Simulation summary

Within r2SCAN + SOC, GeAsP (space group P1) is found to have a hole-band spin splitting of 21 meV and a spin-splitting energy ΔE (CB) of 16 meV. aluminum chromium sulfide (Al2CrS4) (space group Fd-3m) was studied in r²SCAN, where its ⟨V_Bader⟩(Al) equals 4.7 Å³, its ⟨V_Bader⟩(Cr) equals 14.0 Å³ and its ⟨V_Bader⟩(S) equals 26.2 Å³. Within HSE06, strontium europium aluminum oxide (SrEuAl3O7) (space group Cmm2) is found to have a calculated band gap Eg of 3.17 eV. Within r²SCAN, Ag12Sb4S13 (space group I-43m) is found to have an E_form of -0.17 eV/atom.